Formula  Symmetry  Method  Remark  Result
Au3Ag2In  P-6m2, no. 187  BEEF-vdW  -  electronic density of states near the Fermi level (within about 0.2 eV) 0.292 states/eV per atom
Bi4O4TeS  Cmmm, no. 65  LDA  doubtful: the cell and its end members may not have kept one structure  mixing energy relative to Bi2O2Te and Bi2O2S in the I4/mmm structure 21.98 meV per atom
ordered Si0.5Ge0.5  Imm2, no. 44  r²SCAN  -  V/N 22.5 Å3/atom
ordered Mg0.5Cd0.25Zn0.25Se  I-42m, no. 121  PET-OMAD-S+D3(BJ) (machine-learned potential)  without LO-TO splitting  maximum zone-center phonon frequency (no LO-TO splitting) 297 1/cm